- spinel ZnIn2O4 [Fd-3m], In on Zn's site, in the growth that favours it most: r2SCAN with HSE06 band edges (remark: Its formation energy is below zero at every Fermi level, so either the crystal takes up this defect in bulk, or a competing phase that would limit it isn't listed) formation energy for E_F in the middle of the band gap -1.57 eV
- zircon-type ScAsO4, Mg incorporated on the Sc sublattice, growth conditions most conducive to defect formation: r2SCAN with HSE06 band edges formation energy for E_F in the middle of the band gap 0.53 eV
- β-SrNH, N monovacancy, growth conditions most conducive to defect formation: r2SCAN with HSE06 band edges (remark: further charges may be stable) formation energy for E_F in the middle of the band gap -0.31 eV
- AgCuZnSiTe4 [I-4], Ag monovacancy, growth conditions most conducive to defect formation: r2SCAN+rVV10 with HSE06 band edges formation energy for E_F in the middle of the band gap -0.14 eV
- Mg4P6N12S [I-43m], N vacancy, in the growth that favours it most: r2SCAN with HSE06 band edges formation energy for E_F in the middle of the band gap 2.90 eV
- Ba2ZrTiO6 [Fm-3m], F incorporated on the O sublattice, growth conditions most conducive to defect formation: r2SCAN with HSE06 band edges (remark: further charges may be stable) formation energy for E_F in the middle of the band gap -1.38 eV
- Ga4AsP3 [P-43m], Eu incorporated on the Ga sublattice, growth conditions most conducive to defect formation: r2SCAN with HSE06 band edges formation energy for E_F in the middle of the band gap 2.81 eV
- wurtzite BeTe, F incorporated on the Te sublattice, growth conditions most conducive to defect formation: r2SCAN with HSE06 band edges formation energy for E_F in the middle of the band gap 3.11 eV